Relaxed structures from a DFT study of the aqueous cleavage of the Si-O bond of SiF3-OAl(OH)3⁻ (a cluster model of a silicate of Al) by water (helped by H3PO4); 3 further explicit waters

They can include metastable forms and fragments. Learned potentials proposed many of the starting structures.

The reactants' complex (1 Al, 3 F, 14 H, 12 O, 1 P and 1 Si atoms, charge -1, singlet), relaxed in B3LYP-D4 in a continuum of water:
32
pbc="F F F"
O 0.629 -1.211 -0.916
Al 0.352 0.348 -1.809
O 1.847 1.142 -2.196
O -0.727 -0.164 -3.085
O -0.503 1.366 -0.631
Si -0.288 2.448 0.484
F 0.288 3.827 -0.065
F -1.655 2.808 1.216
F 0.715 2.006 1.638
O 2.497 -1.118 0.821
O -3.118 0.015 -0.378
P -2.922 -1.565 -0.656
O -4.188 -2.253 -0.286
O -2.716 -1.68 -2.235
O -1.641 -1.995 0.044
O -1.328 -0.87 2.509
O 3.558 1.249 -0.088
O 1.282 -0.769 3.236
H 1.367 -1.211 -0.194
H 2.948 1.29 -0.869
H -1.077 0.503 -3.691
H 2.091 -0.992 1.717
H 1.413 -1.52 3.834
H -2.287 0.527 -0.464
H -0.228 -1.59 -0.514
H -1.953 -1.124 -2.594
H -1.837 -0.047 2.501
H -1.45 -1.263 1.608
H 2.929 -0.256 0.598
H 2.343 0.863 -2.978
H 3.338 2.026 0.448
H 0.319 -0.792 2.998

The products' complex (1 Al, 3 F, 14 H, 12 O, 1 P and 1 Si atoms, charge -1, singlet), relaxed in B3LYP-D4 in a continuum of water:
32
pbc="F F F"
O 1.285 -0.578 -1.847
Al 0.345 -2.066 -1.34
O 0.982 -3.326 -2.354
O 0.537 -2.284 0.394
O -1.354 -1.656 -1.611
Si 0.698 1.169 2.01
F 2.129 0.216 1.838
F -0.686 2.181 2.126
F 1.248 2.134 0.789
O 1.092 1.574 3.569
O -2.321 0.581 -1.151
P -3.243 0.814 0.097
O -2.791 -0.205 1.205
O -2.866 2.269 0.606
O -4.693 0.729 -0.179
O 0.109 1.738 -1.764
O 3.466 -0.22 -0.475
O -0.271 -0.11 1.606
H 2.17 -0.426 -1.377
H 0.757 -4.242 -2.147
H 1.381 -2.635 0.712
H 1.912 1.171 3.889
H -2.019 2.318 1.118
H -1.946 -0.398 -1.333
H 0.81 0.322 -1.858
H -1.809 -2.075 -2.354
H -0.811 1.486 -1.526
H 0.489 2.091 -0.939
H -1.785 -0.186 1.404
H 3.069 -0.004 0.397
H 3.982 0.562 -0.725
H 0.136 -0.944 1.219

An intermediate (1 Al, 3 F, 14 H, 12 O, 1 P and 1 Si atoms, charge -1, singlet), relaxed in B3LYP-D4 in a continuum of water:
32
pbc="F F F"
O 0.608 -1.205 -0.716
Al 0.546 0.365 -1.632
O 2.281 0.656 -2.121
O -0.491 -0.013 -2.973
O 0.145 1.669 -0.604
Si -0.025 2.017 0.977
F -0.545 3.52 1.385
F -1.711 1.531 0.991
F 1.597 2.62 1.125
O 2.214 -0.893 1.347
O -3.306 -0.065 -0.351
P -2.921 -1.57 -0.745
O -4.126 -2.432 -0.59
O -2.56 -1.518 -2.298
O -1.676 -1.96 0.045
O -1.395 -1.169 2.637
O 3.553 1.127 -0.007
O 0.328 0.884 2.15
H 1.241 -1.234 0.065
H 2.905 0.86 -1.298
H -0.789 0.697 -3.559
H 2.421 -1.584 1.995
H 1.602 -0.253 1.797
H -2.607 0.467 0.106
H -0.315 -1.557 -0.393
H -1.778 -0.936 -2.552
H -1.56 -1.485 1.712
H -2.269 -0.925 2.975
H 3.337 0.314 0.505
H 2.736 0.042 -2.721
H 2.952 1.795 0.395
H -0.391 0.234 2.353

An intermediate (1 Al, 3 F, 14 H, 12 O, 1 P and 1 Si atoms, charge -1, singlet), relaxed in B3LYP-D4 in a continuum of water:
32
pbc="F F F"
O -1.089 -0.327 -2.227
Al 0.688 -0.488 -1.807
O 1.646 -1.021 -3.148
O 1.323 1.03 -1.233
O 0.604 -1.775 -0.556
Si -0.724 -2.172 0.724
F -0.37 -3.805 0.432
F -1.865 -2.197 -0.604
F 0.563 -2.125 1.888
O -1.931 -2.511 1.896
O 1.934 -0.238 3.03
P 1.872 1.149 2.262
O 0.36 1.407 1.913
O 2.641 0.945 0.911
O 2.45 2.215 3.11
O -2.256 1.896 -1.765
O -0.329 3.048 -0.236
O -0.942 -0.438 0.862
H -1.56 0.577 -2.08
H 1.486 -1.9 -3.516
H 0.721 1.783 -1.057
H -2.118 -3.455 1.978
H 2.092 0.968 0.022
H 1.438 -0.979 2.586
H -1.605 -1.016 -1.732
H 1.243 -2.499 -0.642
H -1.618 2.405 -1.205
H -2.396 2.435 -2.56
H -0.172 0.602 1.482
H -0.121 2.664 0.643
H -0.097 3.988 -0.189
H -1.869 -0.165 0.82

An intermediate (1 Al, 3 F, 14 H, 12 O, 1 P and 1 Si atoms, charge -1, singlet), relaxed in B3LYP-D4 in a continuum of water:
32
pbc="F F F"
O -1.559 -1.807 -0.78
Al 0.266 -1.106 -0.702
O 0.684 -2.691 -1.803
O 2.009 -0.583 -0.747
O -0.389 0.349 0.285
Si -1.369 0.641 1.779
F -0.192 1.853 2.241
F -2.273 0.993 3.177
F -2.211 1.849 0.919
O -0.422 -0.587 2.655
O 1.956 4.19 -1.671
P 1.472 2.966 -0.966
O 2.617 1.869 -0.984
O 0.174 2.33 -1.452
O 1.272 3.375 0.58
O 0.023 -0.092 -2.361
O 0.488 -2.119 0.915
O -2.503 -0.603 1.247
H -2.063 -1.378 0.011
H 1.627 -2.906 -1.897
H 2.331 0.876 -0.869
H -2.838 -1.156 1.965
H 0.141 -1.556 1.728
H 0.215 -3.527 -1.648
H -2.09 -1.665 -1.579
H 2.535 -0.918 -0.009
H -0.783 -0.227 -2.882
H 0.094 0.902 -2.18
H 0.285 -0.194 3.185
H 0.07 -2.993 0.964
H 0.752 2.748 1.141
H -0.321 1.168 -0.261

An intermediate (1 Al, 3 F, 14 H, 12 O, 1 P and 1 Si atoms, charge -1, singlet), relaxed in B3LYP-D4 in a continuum of water:
32
pbc="F F F"
O 2.205 0.89 -0.651
Al 1.757 -0.816 -0.454
O 0.724 -1.364 -1.775
O 3.197 -1.75 -0.18
O 0.564 -0.823 0.904
Si 0.419 0.233 2.36
F 0.413 -1.096 3.387
F 2.099 0.357 2.383
F 0.278 1.327 3.635
O 0.512 1.744 1.155
O -1.592 -0.457 -2.237
P -2.358 0.533 -1.295
O -2.664 -0.186 0.065
O -1.353 1.691 -0.901
O -3.597 1.002 -1.961
O -1.318 -2.664 0.553
O 0.647 2.203 -2.399
O -1.309 0.237 2.117
H 1.32 1.721 -1.845
H 1.133 -1.603 -2.618
H 3.117 -2.709 -0.099
H 1.263 1.617 0.498
H -0.29 1.803 0.586
H -0.646 -0.804 -1.989
H 3.139 1.134 -0.593
H -0.14 -1.532 0.831
H -1.643 -3.057 1.378
H -2.018 -2.039 0.282
H -2.073 0.031 0.903
H 0.62 1.73 -3.245
H -0.607 1.906 -1.578
H -1.798 0.742 2.781

An intermediate (1 Al, 3 F, 14 H, 12 O, 1 P and 1 Si atoms, charge -1, singlet), relaxed in B3LYP-D4 in a continuum of water:
32
pbc="F F F"
O -1.666 -1.69 -0.846
Al 0.232 -1.133 -0.663
O 0.592 -2.706 -1.848
O 1.965 -0.546 -0.688
O -0.48 0.371 0.248
Si -1.373 0.703 1.749
F -0.138 1.843 2.19
F -2.133 0.982 3.232
F -2.24 1.937 0.991
O -0.313 -0.594 2.613
O 1.944 4.161 -1.769
P 1.479 2.952 -1.026
O 2.622 1.856 -1.032
O 0.174 2.3 -1.472
O 1.299 3.399 0.514
O 0.007 -0.149 -2.36
O 0.437 -2.149 0.862
O -2.496 -0.554 1.312
H -1.848 -2.639 -0.925
H 1.19 -2.547 -2.598
H 2.322 0.863 -0.871
H -2.977 -0.953 2.049
H 0.054 -1.331 1.914
H 0.927 -3.502 -1.401
H -2.135 -1.356 -0.01
H 2.491 -0.889 0.047
H -0.853 -0.269 -2.793
H 0.107 0.843 -2.2
H 0.455 -0.212 3.066
H -0.102 -2.95 0.922
H 0.799 2.772 1.089
H -0.341 1.187 -0.297

An intermediate (1 Al, 3 F, 14 H, 12 O, 1 P and 1 Si atoms, charge -1, singlet), relaxed in B3LYP-D4 in a continuum of water:
32
pbc="F F F"
O -2.022 -1.88 -1.332
Al -0.582 -0.774 -0.48
O -1.206 -1.532 1.171
O -1.707 0.664 -0.391
O 0.853 0.083 0.211
Si 2.394 0.375 -0.221
F 2.78 0.26 -1.819
F 2.828 -1.354 -0.11
F 2.14 2.064 -0.451
O -0.208 2.346 -1.962
O -1.698 0.09 3.048
P -1.107 1.486 2.909
O -1.189 2.382 4.1
O 0.436 1.342 2.494
O -1.795 2.206 1.661
O -0.153 -0.315 -2.371
O 0.528 -2.398 -0.687
O 3.572 0.731 0.898
H -2.297 -2.695 -0.88
H -0.673 -2.254 1.538
H -2.605 0.512 -0.715
H -0.86 1.969 -1.323
H -1.936 -2.097 -2.275
H -1.413 -0.879 1.948
H -1.791 1.609 0.828
H 0.575 0.845 1.627
H 0.653 -0.682 -2.769
H -0.099 0.676 -2.469
H 1.485 -2.199 -0.513
H 0.473 -2.938 -1.491
H 4.006 -0.051 1.265
H 0.619 2.408 -1.442

An intermediate (1 Al, 3 F, 14 H, 12 O, 1 P and 1 Si atoms, charge -1, singlet), relaxed in B3LYP-D4 in a continuum of water:
32
pbc="F F F"
O -2.323 3.104 -0.882
Al -1.769 1.568 -0.284
O -2.151 1.55 1.44
O -2.44 0.089 -0.983
O 0.061 1.307 -0.346
Si 1.004 1.46 -1.763
F -0.442 1.894 -2.566
F 1.62 2.935 -2.093
F 2.379 1.04 -0.911
O 1.049 -2.259 -1.537
O 0.954 -1.051 3.949
P 0.123 -0.663 2.634
O -0.591 -1.884 2.103
O 1.036 0.011 1.623
O -0.867 0.381 3.266
O 1.257 0.198 -2.822
O -1.207 -2.052 -0.345
O 2.728 -1.878 0.579
H -2.075 3.328 -1.789
H -2.641 2.311 1.783
H -2.627 0.08 -1.933
H 1.713 -2.182 -0.804
H -1.413 0.886 2.542
H -0.312 -2.118 -0.856
H 1.176 -1.438 -2.064
H 1.556 -1.803 3.823
H 0.604 0.143 -3.537
H -0.966 -1.969 0.66
H -1.698 -1.186 -0.629
H 0.489 0.816 0.459
H 3.574 -1.483 0.322
H 2.199 -1.135 0.961

An intermediate (1 Al, 3 F, 14 H, 12 O, 1 P and 1 Si atoms, charge -1, singlet), relaxed in B3LYP-D4 in a continuum of water:
32
pbc="F F F"
O 1.154 0.822 -1.101
Al 1.508 -0.924 -0.759
O 0.637 -1.832 -1.975
O 3.228 -1.047 -0.672
O 0.63 -1.347 0.764
Si 0.488 -0.465 2.319
F 0.385 -1.894 3.093
F 1.968 0.164 2.012
F 0.444 0.356 3.783
O -0.93 3.336 0.293
O -1.782 -0.984 -2.552
P -2.327 0.243 -1.694
O -2.524 -0.361 -0.215
O -1.264 1.327 -1.619
O -3.66 0.625 -2.242
O -1.461 -2.875 0.398
O 1.882 2.685 0.617
O -0.887 0.282 1.76
H 0.166 1.036 -1.334
H 1.093 -2.042 -2.801
H 3.627 -1.86 -0.336
H 0.011 3.183 0.5
H -1.139 2.638 -0.365
H -0.851 -1.306 -2.321
H 1.492 1.551 -0.501
H -0.125 -2.006 0.618
H -2.03 -2.152 0.057
H -1.356 -3.488 -0.346
H -1.867 -0.054 0.474
H 2.214 2.177 1.377
H 2.586 3.314 0.39
H -1.311 0.897 2.377

An intermediate (1 Al, 3 F, 14 H, 12 O, 1 P and 1 Si atoms, charge -1, singlet), relaxed in B3LYP-D4 in a continuum of water:
32
pbc="F F F"
O -1.601 2.947 -1.667
Al -0.89 1.701 -0.705
O -1 2.103 1.003
O -1.688 0.073 -0.773
O 0.873 1.364 -1.029
Si 1.521 0.937 -2.547
F -0.081 0.935 -3.124
F 1.887 2.114 -3.617
F 3.082 1.012 -1.917
O -1.425 -2.645 2.109
O 0.107 0.412 2.597
P 1.363 -0.303 1.961
O 2.08 0.641 1.016
O 1.004 -1.648 1.38
O 2.242 -0.508 3.289
O 1.665 -0.67 -2.96
O -0.094 -1.913 -1.093
O -3.115 -0.733 1.215
H -1.532 2.869 -2.628
H -0.807 3.012 1.271
H -2.288 -0.19 0.011
H -0.523 -2.322 1.855
H 2.97 -1.142 3.18
H 0.393 -1.844 -0.233
H -1.548 -3.468 1.613
H -0.34 1.104 1.988
H 2.543 -1.047 -2.796
H -1.084 -0.741 -0.947
H 0.546 -1.642 -1.783
H 1.439 1.098 -0.167
H -2.527 -1.446 1.587
H -3.175 -0.062 1.912

An intermediate (1 Al, 3 F, 14 H, 12 O, 1 P and 1 Si atoms, charge -1, singlet), relaxed in B3LYP-D4 in a continuum of water:
32
pbc="F F F"
O 0.649 -1.208 -0.724
Al 0.701 0.417 -1.581
O 2.307 0.646 -2.238
O -0.602 0.218 -2.737
O 0.463 1.647 -0.392
Si -0.328 2.197 0.884
F -1.019 3.545 0.162
F -1.837 1.64 1.246
F 0.481 3.154 1.929
O 2.32 -0.718 1.297
O -3.5 -0.249 -0.03
P -2.962 -1.61 -0.709
O -4.086 -2.587 -0.675
O -2.656 -1.25 -2.224
O -1.664 -1.997 -0.012
O -1.296 -1.253 2.528
O 4.124 0.499 -0.252
O 0.23 0.771 2.002
H 1.25 -1.233 0.072
H 3.51 0.599 -1.03
H -0.851 0.967 -3.296
H 2.714 -1.319 1.946
H 1.089 0.317 1.774
H -2.812 0.347 0.324
H -0.281 -1.545 -0.44
H -1.844 -0.659 -2.399
H -1.505 -1.588 1.614
H -2.152 -1.016 2.916
H 3.071 -0.273 0.811
H 2.574 0.114 -3
H 4.337 1.403 0.024
H -0.425 0.022 2.21

The products' complex (1 Al, 3 F, 14 H, 12 O, 1 P and 1 Si atoms, charge -1, singlet), relaxed in B3LYP-D4 in a continuum of water:
32
pbc="F F F"
O 0.185 0.371 -1.182
Al 0.249 -1.542 -0.718
O 0.278 -3.337 -0.637
O -0.246 -1.148 1.014
O -1.618 -1.572 -1.333
Si 1.646 2.027 1.581
F 2.525 0.527 1.505
F 0.896 3.543 1.682
F 2.733 2.512 2.708
O 1.939 2.198 -0.064
O -2.366 0.874 -0.783
P -2.952 1.047 0.616
O -2.672 -0.297 1.43
O -2.125 2.183 1.384
O -4.402 1.388 0.701
O 2.153 -1.309 -0.301
O 0.868 -1.668 -2.645
O 0.257 1.25 2.04
H 0.865 1.002 -0.844
H 1.147 -3.731 -0.491
H -0.103 -1.896 1.611
H 1.637 3.045 -0.427
H -1.192 1.899 1.629
H -2.08 -0.687 -1.202
H -0.717 0.768 -1.013
H -1.77 -1.84 -2.253
H 2.759 -1.169 -1.045
H 2.359 -0.617 0.379
H -1.739 -0.675 1.269
H 0.672 -2.498 -3.11
H 0.644 -0.941 -3.249
H 0.17 0.294 1.751
